Calculated properties

Crystal  System  Functional  Remark  Result
Al2O3 layer on the (0001) surface of Al0.25Ga0.75N  Ga atom (bonded to 1 O at 1.88 Å, 2 N at 1.91 Å and 1 F at 1.92 Å; bonded to the added F; 0.8 Å into the Al0.25Ga0.75N from the interface at the Ga face (0001) of Al0.25Ga0.75N) at an N vacancy with added F (charge 0; 0.6 Å into the Al0.25Ga0.75N from the interface at the Ga face (0001) of Al0.25Ga0.75N) in a stack  HSE06 ΔSCF  atoms' shifts narrowly missed their lab check; one small model of the interface; the glass has partly ordered  core-level Ga 2p binding-energy shift (relative to the mean line inside the Al0.25Ga0.75N without the defect) 1.16 eV
a-Ga-Zn-O (cation ratio Ga:Zn = 1:1)  Ga atom (neighbours O at 1.77, 1.82 and 1.88 Å; H at 1.60 Å; nearest metal Zn at 2.93 Å; 1.59 Å from the defect) at an O vacancy holding one H (charge +1; as H on metal; the missing O was bonded to 2 Ga and 1 Zn; nearest metals Ga at 1.6 Å, Ga at 2.0 Å, Zn at 2.5 Å, Zn at 3.1 Å and Zn at 3.3 Å)  HSE06 ΔSCF on r2SCAN geometries  not checked against measurements; a learned potential made the glass; without the cell's charged background, about 0.2 eV higher per unit of positive charge  core-level Ga 2p binding-energy shift (relative to its element's mean in the defect-free film) 0.25 eV
In-Ga-Zn oxide (amorphous, 5:1:6 metal atomic ratio)  Ga atom (with a share of the trapped electrons; neighbours O at 1.84, 1.86 and 1.94 Å; nearest metal Zn at 2.65 Å; 1.41 Å from the defect) at an O vacancy (charge 0; the missing O was bonded to 1 In, 1 Ga and 2 Zn; nearest metals Ga at 1.4 Å, Zn at 1.6 Å, Zn at 1.7 Å, In at 2.7 Å and Zn at 3.3 Å)  r2SCAN ΔSCF  not checked against measurements; a learned potential made the glass  core-level Ga 2p binding-energy shift (relative to its element's mean in the defect-free film) 0.01 eV
amorphous Al2O3 on amorphous In3GaZn2O8  Ga atom (bonded to 4 O at 1.85 to 1.93 Å; 2.4 Å from the defect's centre; 1.2 Å into the amorphous In3GaZn2O8 from the interface) at an O vacancy (charge 0; 0.6 Å into the amorphous In3GaZn2O8 from the interface) in a stack  PBEsol ΔSCF on HSE06 geometries  atoms' shifts narrowly missed their lab check; one small model of the interface  core-level Ga 2p binding-energy shift (relative to the mean line inside the amorphous In3GaZn2O8 without the defect) 0.40 eV; initial-state part of the Ga 2p shift (relative to the mean line inside the amorphous In3GaZn2O8 without the defect) 0.53 eV; final-state (screening) part of the Ga 2p shift (relative to the mean line inside the amorphous In3GaZn2O8 without the defect) -0.13 eV
amorphous HfO2 on amorphous In3GaZn2O8  Ga atom (bonded to 4 O at 1.80 to 1.94 Å; 3.7 Å from the defect's centre; 1.1 Å into the amorphous In3GaZn2O8 from the interface) at an O vacancy with added 2 H (charge +4; 0.3 Å into the amorphous In3GaZn2O8 from the interface) in a stack  r2SCAN ΔSCF on HSE06 geometries  atoms' shifts narrowly missed their lab check; one small model of the interface; includes a wider rearrangement of the stack; the passivant doesn't stay bonded at the defect  core-level Ga 2p binding-energy shift (relative to the mean line inside the amorphous In3GaZn2O8 without the defect) 0.83 eV
amorphous Ga2O3  Ga atom (with a share of the trapped electrons; neighbours O at 1.85, 1.93 and 1.99 Å; nearest metal Ga at 2.47 Å; 1.46 Å from the defect) at an O vacancy with one H 2.4 Å away (charge -1; as H on metal; the missing O was bonded to 4 Ga; the metals nearest to the vacant site are Ga at 1.2 Å, Ga at 1.5 Å, Ga at 3.2 Å, Ga at 3.4 Å and Ga at 3.4 Å)  HSE06 ΔSCF on r2SCAN geometries  not checked against measurements; a learned potential made the glass; metals trap two of the electrons; without the cell's charged background, about 0.2 eV higher per unit of positive charge  core-level Ga 2p binding-energy shift (relative to its element's mean in the defect-free film) -0.13 eV
In-Ga-Zn oxide (amorphous, 2:3:1 metal atomic ratio)  nearest metal to an H on metal at an O vacancy holding two H (charge 0)  r2SCAN ΔSCF  not checked against measurements; a learned potential made the glass; some sites include a lasting rearrangement of the glass  core-level Ga 2p binding-energy shift (relative to its element's mean in the defect-free film, mean over 9 sites where that is Ga) -0.20 eV; core-level Ga 2p binding-energy shift (relative to its element's mean in the defect-free film, lowest of 9 sites where that is Ga) -0.57 eV; core-level Ga 2p binding-energy shift (relative to its element's mean in the defect-free film, highest of 9 sites where that is Ga) 0.10 eV; scatter (1σ) of the core-level Ga 2p binding-energy shift (over 9 sites where that is Ga) 0.21 eV; core-level In 3d binding-energy shift (relative to its element's mean in the defect-free film, mean over 5 sites where that is In) 0.02 eV; core-level In 3d binding-energy shift (relative to its element's mean in the defect-free film, lowest of 5 sites where that is In) -0.16 eV
In-Ga-Zn oxide (amorphous, 5:1:3 metal atomic ratio)  Ga atom (with a share of the trapped electrons; neighbours O at 1.81, 1.86 and 1.89 Å; nearest metal In at 2.66 Å; 2.52 Å from the defect) at an O vacancy holding one H (charge -1; as H on metal; the missing O was bonded to 1 In, 1 Ga and 1 Zn; nearest metals Zn at 1.5 Å, In at 2.1 Å, Ga at 2.5 Å, Zn at 3.3 Å and Zn at 3.4 Å)  HSE06 ΔSCF on r2SCAN geometries  not checked against measurements; a learned potential made the glass; it may ionize in a larger cell; metals trap two of the electrons, and in HSE06 such forms are almost never as stable as charge +1; without the cell's charged background, about 0.2 eV higher per unit of positive charge  core-level Ga 2p binding-energy shift (relative to its element's mean in the defect-free film) -0.78 eV
fully strained Al0.25Ga0.75N on (0001) GaN  Ga atom (bonded to 3 N at 1.94 Å; 2.0 Å from the defect's centre; 6.1 Å into the Al0.25Ga0.75N from the interface at the N face (000-1) of GaN) at an N vacancy (charge +1; 6.1 Å into the Al0.25Ga0.75N from the interface at the Ga face (0001) of GaN) in a stack  r2SCAN ΔSCF on HSE06 geometries  atoms' shifts narrowly missed their lab check; one small model of the interface; the alloy is an ordered stand-in  core-level Ga 2p binding-energy shift (relative to the same atom without the defect) 0.49 eV
amorphous Ga-Zn oxide (Ga:Zn = 5:1)  Ga atom (with a share of the trapped electrons; neighbours O at 1.89, 1.93 and 1.96 Å; H at 2.13 Å; nearest metal Ga at 2.51 Å; 1.59 Å from the defect) at an O vacancy holding one H (charge -1; as H on metal; the missing O was bonded to 3 Ga; nearest metals Ga at 1.6 Å, Ga at 2.1 Å, Ga at 2.2 Å, Zn at 3.2 Å and Ga at 3.6 Å)  r2SCAN ΔSCF  not checked against measurements; a learned potential made the glass; metals trap two of the electrons; without the cell's charged background, about 0.2 eV higher per unit of positive charge  core-level Ga 2p binding-energy shift (relative to its element's mean in the defect-free film) -0.24 eV
In-Ga-Zn oxide (amorphous, 1:1:4 metal atomic ratio)  Ga atom (neighbours O at 1.83, 1.84, 1.84 and 1.87 Å; nearest metal Zn at 3.07 Å), defect-free, quenched sample 5  r2SCAN ΔSCF  not checked against measurements; a learned potential made the glass  core-level Ga 2p binding-energy shift (relative to its element's mean in the defect-free film) 0.15 eV
gallium phosphide (GaP)  Hg dopant on a Ga site, charge -1, atom: Ga with 4 P at 2.32 to 2.37 Å, 3.9 Å from the defect  HSE06 ΔSCF on r2SCAN geometries  such values missed their lab check, which had only other elements; one k-point can split like atoms by about 0.3 eV  core-level Ga 2p binding-energy shift (relative to the perfect crystal) -0.35 eV
amorphous In-Ga-Zn oxide (In:Ga:Zn = 1:3:2)  Ga atom (neighbours O at 1.82, 1.84, 1.84 and 1.86 Å; nearest metal Ga at 2.94 Å), defect-free, quenched sample 8  r2SCAN ΔSCF  not checked against measurements; a learned potential made the glass  core-level Ga 2p binding-energy shift (relative to its element's mean in the defect-free film) -0.28 eV
a-Ga-Zn-O (cation ratio Ga:Zn = 1:2)  Ga atom (with a share of the trapped electrons; neighbours O at 1.90, 1.90, 2.08 and 2.12 Å; nearest metal Zn at 2.85 Å; 1.8 Å from the defect) at an O vacancy (charge 0; the missing O was bonded to 1 Ga and 3 Zn; nearest metals Zn at 1.6 Å, Zn at 1.7 Å, Ga at 1.8 Å, Zn at 2.3 Å and Zn at 3.5 Å)  HSE06 ΔSCF on r2SCAN geometries  not checked against measurements; a learned potential made the glass  core-level Ga 2p binding-energy shift (relative to its element's mean in the defect-free film) 0.05 eV
In-Ga-Zn oxide (amorphous, 3:2:1 metal atomic ratio)  metal with a share of the trapped electrons at an O vacancy (charge 0)  LAK ΔSCF on r2SCAN geometries  not checked against measurements; a learned potential made the glass; some sites aren't minima in HSE06; some sites include a lasting rearrangement of the glass  core-level Ga 2p binding-energy shift (relative to its element's mean in the defect-free film, mean over 19 sites where that is Ga) -0.50 eV; core-level Ga 2p binding-energy shift (relative to its element's mean in the defect-free film, lowest of 19 sites where that is Ga) -0.80 eV; core-level Ga 2p binding-energy shift (relative to its element's mean in the defect-free film, highest of 19 sites where that is Ga) -0.04 eV; scatter (1σ) of the core-level Ga 2p binding-energy shift (over 19 sites where that is Ga) 0.20 eV
In-Ga-Zn oxide (amorphous, 2:1:2 metal atomic ratio)  random atom, defect-free  r2SCAN ΔSCF  not checked against measurements; a learned potential made the glass  core-level Ga 2p binding-energy shift (relative to its element's mean in the defect-free film, mean over 14 sites) -0.05 eV; core-level Ga 2p binding-energy shift (relative to its element's mean in the defect-free film, lowest of 14 sites) -0.39 eV; core-level Ga 2p binding-energy shift (relative to its element's mean in the defect-free film, highest of 14 sites) 0.28 eV; scatter (1σ) of the core-level Ga 2p binding-energy shift (over 14 sites) 0.18 eV; core-level Ga 2p binding-energy shift (relative to its element's mean in the defect-free film, mean over the 10 sites where it's bonded to 4 O) -0.01 eV; core-level Ga 2p binding-energy shift (relative to its element's mean in the defect-free film, mean over the 4 sites where it's bonded to 5 O) -0.14 eV